Q: What does r2SCAN+rVV10 give for a parallel bilayer of BN midway between Ab Bc and Ab Ca stacking (site order bottom to top, uppercase = anion, E_ext = D/ε0 along +z (up), fixed ions) (remark: not checked against measurements)?
A: The energy relative to Ab Bc stacking at -2 V/nm is 3.83 meV per unit cell, the energy relative to Ab Bc stacking at -1 V/nm is 4.18 meV per unit cell, the energy relative to Ab Bc stacking at -0.4 V/nm is 4.38 meV per unit cell, the energy relative to Ab Bc stacking at 0 V/nm is 4.52 meV per unit cell, the energy relative to Ab Bc stacking at 0.4 V/nm is 4.66 meV per unit cell and the energy relative to Ab Bc stacking at 1 V/nm is 4.86 meV per unit cell.